{"formula": "CoNi12Rh3", "sg": "P4/mmm", "xc": "r2SCAN", "formation energy [eV/atom]": 0.0}
{"formula": "Nb6PtGa", "sg": "I4/mmm", "xc": "r2SCAN", "formation energy [eV/atom]": -0.3}
{"formula": "MgAl2Si6O16", "sg": "P1", "xc": "r2SCAN", "formation energy [eV/atom]": -3.0}
{"formula": "ZrIr5", "sg": "Cmmm", "xc": "r2SCAN", "formation energy [eV/atom]": -0.5}